Calculated properties

otherwise bare GaSb(110), reaction C(CH3)3* → H* + CH2C(CH3)2(g) (β-hydride elimination; the group's β H atom goes to a surface Sb atom that is bonded to its site) at two bonded surface atoms (Ga-C(CH3)3 and bare Sb), in-plane supercell area 1.58 nm² | r2SCAN+rVV10 | H-Sb distance at the transition state (a bond that the reaction forms): 1.79 Å | C-H distance at the transition state (a bond that the reaction breaks): 1.89 Å | Ga-C distance at the transition state (a bond that the reaction breaks, shorter of two): 2.11 Å | Ga-C distance at the transition state (a bond that the reaction breaks, longer of two): 2.88 Å | lower bound on the transition state's imaginary frequency: 847 cm-1